First-principles data

[r2SCAN] Fe3Co2Pt4 in #12, (001) slab, 15.0 Å thin film (remark: doubtful: it includes the strain energy of another functional's geometry): surface energy σ = 2.1 J/m2
[MACE-MPA-0 (machine-learned potential)] Ni3Ga2Al in #123, (110) slab, 8.1 Å thin film: surface energy σ = 1.1 J/m2
[WC] hexagonal close-packed tin, (10-11) slab, 10.2 Å thin film (remark: doubtful: it includes the strain energy of another functional's geometry): surface energy σ = 0.5 J/m2; vs measured: Sn (I41/amd): mean surface energy = 0.685 J/m² (solid-vapour, at the melting point)
[r2SCAN] TiCo6Sn6 in #191, (10-11) slab, 4.0 Å thin film (remark: doubtful): surface energy σ = 1.0 J/m2
[r2SCAN] BeAg2SnSe4 in #82, (100) slab, 8.8 Å thin film: surface energy σ = 0.7 J/m2
[HSE06] Ca2ZrO4 in Pbam, (100) surface, 14.2 Å film: surface energy σ = 1.4 J/m2
[r²SCAN+SOC] MgIrP in Pnma, (100) surface, 12.7 Å film (remark: doubtful: it includes the strain energy of another functional's geometry): surface energy σ = 1.3 J/m2
[r2SCAN] Hf4ZrC2N3 in #107, (110) slab, 6.8 Å thin film: surface energy σ = 1.7 J/m2